bare amorphous Al2O3 surface, reaction Al* + HfCl4(g) → [1 Hf in Al's place, with 1 Cl adsorbed]* + AlCl3(g) at a top Al atom (originally bonded to 3 O), 1.11 nm² slab cell / RPBE//r2SCAN+rVV10 (remark: not checked against measurements; one patch of a glass that a learned potential made) / reaction energy of the conversion: -0.07 eV
gaseous CoF, name: cobalt monofluoride / ωB97M-V//ωB97X-D3(BJ) / Co 4s share of the extra electron's orbital in the relaxed anion: 75 % / F 2p share of the extra electron's orbital in the relaxed anion: 6 % / share of the extra electron's orbital in the relaxed anion that lies outside the free atoms' occupied shells: 16 % / root-mean-square radius of the extra electron's orbital in the relaxed anion: 2.0 Å
surface reaction CH3CH_ads → CH3_ads + CH_ads at the Al/Ni-terminated (110) surface of NiAl / RPBE//rev-vdW-DF2 (remark: not checked against measurements) / reaction energy (each species adsorbed separately): 0.18 eV
polar orthorhombic (Pca21) Hf0.25Zr0.75O2 with uncompensated vacancies on 4.69% of the O sites, stress-free, one quasi-random Zr24Hf8O61 cell, uniform polarization reversal with the polar and spacer layers swapping roles / LDA (remark: not checked against measurements; an electronic state is unsure) / energy of the reversed state relative to the start, with the dopants left in place: 18.9 meV per formula unit
4H-SiC, O substitutional on C (O_{C}), 4H polytype, charge +2, C3v symmetry, atom: the defect's O, with 4 Si as neighbours / PBEsol at r2SCAN's lattice / single-atom (Einstein) wavenumber (stiffest axis, with all other atoms held): 378 cm-1
the gas-phase dissociative electron attachment e⁻ + MoOS2 → MoOS⁻ + S / CCSD(T)//ωB97X-D3(BJ) (remark: not checked against measurements; some of this molecule's thresholds have a large triples correction) / thermochemical threshold energy at 0 K: 1.93 eV
gas-phase reaction CoCl(CO)4 → Co(CO)4 + Cl / PBE0-D3(BJ) (remark: a ground state's spin is unsure) / Co-Cl distance to the leaving ligand in the reactant: 2.244 Å / total Wiberg-Mayer bond order to the leaving ligand: 0.46 / relaxed force constant of the bond that breaks: 181 N/m / Bader charge on the leaving ligand in the reactant: -0.51 e / electronic dissociation energy to unrelaxed fragments: 262 kJ/mol
the gas-phase protolysis Ir(Me-amd)(CO)2 + N2H4 → Ir(NH2NH)(CO)2 + HMe-amd, HMe-amd: N,N'-dimethylacetamidine, Me-amd: N,N'-dimethylacetamidinate / ωB97X-D3(BJ) / reaction entropy at 298 K and 1 bar: 8.1 J/(mol K) / zero-point contribution to the reaction enthalpy: 3.3 kJ/mol
antipolar orthorhombic (Pbca) HfO2 with La on 6.25% of the cation sites, Al on 6.25% of the cation sites and compensating vacancies on 3.12% of the O sites, stress-free, one quasi-random Hf28La2Al2O62 cell / LDA (remark: not checked against measurements; the polar phase is strongly distorted) / energy relative to the polar Pca21 phase: -9.5 meV per formula unit
β-Si3N4 (space group P6_3/m, hexagonal), Y substitutional on Si (Y_{Si}), μ_tot(q = 0) = 1 μB, μ_tot(q = -1) = 0 μB / HSE06 (remark: from an extrapolated curve; such values missed their lab check) / relaxation energy (charge 0, from the geometry of charge -1): 0.67 eV / Huang Rhys factor (charge 0, from the geometry of charge -1): 9.4
tetragonal (P42/nmc) ZrO2 with Y on 3.12% of the cation sites and F on 1.56% of the anion sites, stress-free, one quasi-random Zr31YO63F cell / r2SCAN+rVV10 (remark: not checked against measurements) / mean optical permittivity: 5.04
gas-phase oxidative addition Pt(acac)2 + H2O → PtH(acac)2(OH), acac: acetylacetonate / r2SCAN-D4//ωB97X-D3(BJ) (remark: the same calculation in ωB97M-V missed its lab check on activation energies) / activation enthalpy at 298 K (from separated reactants, singlet path): 169.8 kJ/mol